Computed values

cubic pyrochlore Ca2Ta2O7 by MVS => hole effective mass (harmonic mean over directions) 1.714 m_e
Sc2SSe2 in R3m by rev-vdW-DF2 => lowest zone-centre optic mode frequency (negative when imaginary) 74.92 cm⁻¹
Sr2ZrO2Te2 in I4/mmm by r2SCAN => calculated electronic band gap 1.2 eV
Y3Se4 in R-3m by SOGGA (remark: doubtful: it includes the strain energy of another functional's geometry) => ΔHf -1.8 eV per atom
LiNbS3 in R-3 by r2SCAN => ΔHf -1.2 eV per atom
KZnCoH6 in P312, at 5 GPa by WC => calculated electronic band gap 1.4 eV
Sc2SbSe in R-3m, on the lattice of Sc2SbTe by r2SCAN => calculated electronic band gap 0.0 eV
CdRh2Se4 in C2/m by SevenNet-l3i5 (machine-learned potential) => Voigt–Reuss–Hill shear modulus 15.60 GPa, Young's modulus E in the Hill approximation 42.84 GPa, Poisson's ratio (Voigt–Reuss–Hill average) 0.373, aggregate compressional wave velocity VP 3.359 km/s, speed of sound (shear waves, polycrystal) 1.510 km/s, Debye temperature ΘD from the average sound velocity 181.0 K
Rh7Ni5 in Pmm2 by HSE06 => net magnetic moment μ 0.7 μ_B/atom
Ag2AsOF5 in Imm2 by PBEsol => strong-absorption onset (α = 10 μm⁻¹) 5.019 eV, spectral reflectance at 589 nm 7.019 %, index of refraction n for 589 nm light 1.716, extinction coefficient κ (λ = 589 nm) 0.072, index of refraction n for 193 nm light 1.851, extinction coefficient κ (λ = 193 nm) 0.462
FePt5 in C2/m by EAM (force field) => average volume per atom 14 Å3/atom
BaAu5 in P6/mmm by r2SCAN => a 5.817 Å, lattice constant c 4.558 Å, mass per unit volume 13.95 g/cm^3, average nearest-neighbor distance 2.919 Å [observed: a = 5.69, c = 4.54 Å (CaZn5 type)]
Cs3K3Bi2 in P3m1 by r2SCAN => ΔHf -0.5 eV per atom
YAgCuSn in F-43m by PBEsol (remark: doubtful) => Fermi velocity averaged over the Fermi surface 8.427 10⁵ m/s
Ba2PbTiO6 in Fm-3m, +2% biaxial strain in the (001) plane by PET-OMAD-S (machine-learned potential) => average volume per atom 14 Å3/atom
Pd2CuIn in P4/mmm by PBEsol+SOC => DOS within ~0.2 eV of EF 0.216 states/eV per atom